DFT results

When PH3 on clean Re(0001) (coverage 0.95 per nm², reacted: split into PH (on Re) and 2 × H (on Re), 2 P-H bonds opened) is calculated with r²SCAN+rVV10 (remark: this method missed its lab check; other products may be lower), the reactive adsorption energy from the gas (negative if exothermic) is -3.81 eV.
When adsorbed O3 on clean TiC(100) (coverage 0.82 per nm², reacted: split into 3 × O (on C and Ti), 2 O-O bonds opened) is calculated with r²SCAN+rVV10 (remark: this method missed its lab check; other products may be lower), the reactive adsorption energy from the gas (negative if exothermic) is -9.57 eV.
When N2H4 on GaN(0001) with 75% of top Ga sites capped by OH and 25% by H2O (coverage 0.95 per nm², reacted: N2H5 (with H from the surface, unbound)) is calculated with HSE06-D3//r²SCAN+rVV10 (remark: not checked against measurements; the slab has an unscreened polarization field; the surface is metastable, as it has a lower form; other products may be lower), the reactive adsorption energy from the gas (negative if exothermic) is -1.02 eV.
We ran rev-vdW-DF2 on pyridine adsorbed on Pt(111), with a quarter layer of O in fcc hollows (2×2) (coverage 0.94 per nm², reacted: split into C5H4N (on O and Pt) and H (on Pt), 1 C-H bond opened) (remark: not checked against measurements; other products may be lower) and found that its reactive adsorption energy from the gas (negative if exothermic) is -2.03 eV.
We ran rev-vdW-DF2//r²SCAN+rVV10 on adsorption structure of XeF2 on bare, non-hydroxylated β-Ga2O3(010) (coverage 0.73 per nm², reacted: split into Xe (unbound) and 2 × F (on Ga), 2 Xe-F bonds opened) (remark: not checked against measurements; the surface is metastable, as it has a lower form; other products may be lower) and found that its reactive adsorption energy from the gas (negative if exothermic) is -4.07 eV.
When adsorbed F2 on clean AlN(10-10) (coverage 1.08 per nm², reacted: split into 2 × F (on Al), 1 F-F bond opened) is calculated with ωB97M-V//r²SCAN+rVV10 (remark: not checked against measurements), the reactive adsorption energy from the gas (negative if exothermic) is -7.01 eV.
We ran vdW-DF2 on O3 adsorbed on bare Ru(10-10) (coverage 1.09 per nm², reacted: split into 3 × O (on Ru), 2 O-O bonds opened) (remark: the same calculation in r2SCAN+rVV10 missed its lab check; other products may be lower) and found that its reactive adsorption energy from the gas (negative if exothermic) is -9.69 eV.
When adsorption structure of WF6 on bare, non-hydroxylated β-Si3N4(10-10) (coverage 0.76 per nm², reacted: split into WF4 (on N) and 2 × F (on Si), 2 W-F bonds opened) is calculated with rev-vdW-DF2//r²SCAN+rVV10 (remark: not checked against measurements; other products may be lower), the reactive adsorption energy from the gas (negative if exothermic) is -6.62 eV.
When H2Se adsorbate on a clean TiSi2(001) substrate (C54 phase) (coverage 0.64 per nm², reacted: split into SeH (on Si and Ti) and H (on Si and Ti), 1 Se-H bond opened) is calculated with r²SCAN+rVV10 (remark: not checked against measurements; the thin slab distorts; the surface is metastable, as it has a lower form; other products may be lower), the reactive adsorption energy from the gas (negative if exothermic) is -1.98 eV.
We ran rev-vdW-DF2//r²SCAN+rVV10 on SiH2I2 on hydroxylated wurtzite-phase ZnO(0001) carrying 5.6 μ-OH groups per nm² (coverage 0.92 per nm², reacted: split into SiH2 (on O) and 2 × I (on Zn), 2 I-Si bonds opened) (remark: not checked against measurements; the slab has an unscreened polarization field; other products may be lower) and found that its reactive adsorption energy from the gas (negative if exothermic) is -5.05 eV.
When Zr(NMe2)4 adsorbed on fluorinated anatase TiO2(101), with 5.2 terminal F and 5.2 bridging F per nm² (coverage 0.86 per nm², reacted: ZrC8H24N4F (with F from the surface, on F and Ti)) is calculated with rev-vdW-DF2//r²SCAN+rVV10 (remark: not checked against measurements; other products may be lower), the reactive adsorption energy from the gas (negative if exothermic) is -1.74 eV.
We ran rev-vdW-DF2//r²SCAN+rVV10 on CF2 adsorbed on bare Ge(111), with adatoms and rest atoms (2×2) (coverage 0.60 per nm², reacted: its C on 2 Ge, inserted into a surface bond, and in the surface 1 Ge-Ge bond opened) (remark: the same calculation in r2SCAN+rVV10 missed its lab check; other products may be lower) and found that its reactive adsorption energy from the gas (negative if exothermic) is -2.06 eV.
When SiMe3Cl adsorbed on bare Si(111), with adatoms and rest atoms (2×2) (coverage 0.65 per nm², reacted: split into SiC3H9 (on Si) and Cl (on Si), 1 Si-Cl bond opened) is calculated with rev-vdW-DF2//r²SCAN+rVV10 (remark: the same calculation in r2SCAN+rVV10 missed its lab check; other products may be lower), the reactive adsorption energy from the gas (negative if exothermic) is -1.88 eV.
When hexafluorobutadiene adsorbed on Si0.5Ge0.5(100), with OH on each dimer's Si and H on its Ge, on alternate sides of the row (coverage 0.82 per nm², reacted: 1 of its C on 1 Ge, 1 of its C on 1 Si, inserted into a surface bond, and in the surface 1 Ge-Si bond opened) is calculated with ωB97M-V//r²SCAN+rVV10 (remark: not checked against measurements; one random arrangement of the alloy; other products may be lower), the reactive adsorption energy from the gas (negative if exothermic) is -1.55 eV.
When hexafluoroacetylacetone (enol) adsorbed on hydroxylated monoclinic HfO2(-111), with 2.3 terminal OH, 2.3 bridging OH and 2.3 H2O per nm² (coverage 0.76 per nm², reacted: split into C5HO2F6 (on Hf) and H (on O), 1 O-H bond opened) is calculated with RPBE-D3//r²SCAN+rVV10 (remark: not checked against measurements; other products may be lower), the reactive adsorption energy from the gas (negative if exothermic) is -1.15 eV.
When Zr(NMe2)4 adsorbed on fluorinated rutile SnO2(110), with 4.7 terminal F and 4.7 bridging F per nm² (coverage 0.78 per nm², reacted: its Zr on 2 F, rearranged, and in the adsorbate 1 N-N bond formed) is calculated with r²SCAN+rVV10 (remark: not checked against measurements; electrons probably enter the slab's conduction band, so it's sensitive to the cell and method; depends on the slab's thickness; other products may be lower), the reactive adsorption energy from the gas (negative if exothermic) is -3.43 eV.
We ran r²SCAN+rVV10 on F2 on a suspended single layer of WS2 (coverage 0.72 per nm², reacted: split into 2 × F (on S), 1 F-F bond opened) (remark: not checked against measurements; other products may be lower) and found that its reactive adsorption energy from the gas (negative if exothermic) is -1.78 eV.
We ran HSE06-D3//r²SCAN+rVV10 on EtOH adsorbed on bare tetragonal SrTiO3(001), SrO-ended (coverage 0.83 per nm², reacted: split into C2H5O (on Sr) and H (on O), 1 O-H bond opened) (remark: not checked against measurements; the real surface's reconstruction is left out) and found that its reactive adsorption energy from the gas (negative if exothermic) is -1.69 eV.
We ran vdW-DF2 on RuO4 on the clean Ti-terminated TiN(111) surface (coverage 1.08 per nm², reacted: split into Ru (on Ti) and 4 × O (on Ti), 4 Ru-O bonds opened) (remark: the same calculation in r2SCAN+rVV10 missed its lab check; other products may be lower) and found that its reactive adsorption energy from the gas (negative if exothermic) is -19.29 eV.
When dicobalt hexacarbonyl tert-butylacetylene adsorbed on bare Ti(0001) (coverage 0.84 per nm², reacted: 1 of its Co on 3 Ti, 1 of its O on 1 Ti, 5 of its C on 3 Ti, 4 of its O on 3 Ti, 1 of its Co on 2 Ti, rearranged, and in the adsorbate 1 Co-Co bond opened and 1 C-C and 1 Co-C bonds formed) is calculated with rev-vdW-DF2 (remark: the same calculation in r2SCAN+rVV10 missed its lab check; the program warned about an electronic state; other products may be lower), the reactive adsorption energy from the gas (negative if exothermic) is -14.83 eV.
When SF6 adsorbed on θ-TaN(0001), with a full layer of NH in the places of the next N (coverage 1.12 per nm², reacted: split into SF4 (on Ta) and 2 × F (on Ta), 2 S-F bonds opened) is calculated with r²SCAN+rVV10 (remark: not checked against measurements; an idealized termination; other products may be lower), the reactive adsorption energy from the gas (negative if exothermic) is -3.26 eV.
When SiBr4/m-ZrO2(-111) (clean surface) (coverage 0.75 per nm², reacted: split into SiBr3 (on O and Zr) and Br (on Zr), 1 Br-Si bond opened) is calculated with r²SCAN+rVV10 (remark: not checked against measurements; other products may be lower), the reactive adsorption energy from the gas (negative if exothermic) is -3.14 eV.
We ran vdW-DF2 on SiH3(NiPr2) adsorbed on bare Cu(100) (coverage 0.99 per nm², reacted: split into SiC6H16N (on Cu) and H (on Cu), 1 Si-H bond opened) (remark: the same calculation in r2SCAN+rVV10 missed its lab check; other products may be lower) and found that its reactive adsorption energy from the gas (negative if exothermic) is -0.16 eV.
We ran rev-vdW-DF2 on PH3 adsorbed on bare Ni(100) (coverage 1.04 per nm², reacted: split into P (on Ni) and 3 × H (on Ni), 3 P-H bonds opened) (remark: the same calculation in r2SCAN+rVV10 missed its lab check; other products may be lower) and found that its reactive adsorption energy from the gas (negative if exothermic) is -3.75 eV.